AlAgTe2 in Pmn21, under biaxial strain of -0.8% in the (100) plane
functional: SCAN+rVV10
energy relative to the unstrained structure: 1.268 meV atom⁻¹
mean biaxial stress (tension positive): -0.570 GPa

AlAuLa in P-62m, fixed LaNiAl cell
functional: DFT (PBEsol)
e-ph resistivity at 300 K (I ∥ ab): 53.44 μΩ cm
ρph(300 K) along c: 22.68 μΩ cm
e-ph coupling constant: 0.152
electronic mean free path at T = 300 K: 12.32 nm

TaBiO4 in Cmc21
functional: DFT (PBEsol)
low-frequency dielectric constant: 108.4
experiment: TaBiO4 (phase not stated): static permittivity = 43.5 (ceramic, at microwave frequency)

PtPbO4 in I41md
functional: HSE06 hybrid DFT
calculated band gap: 1.96 eV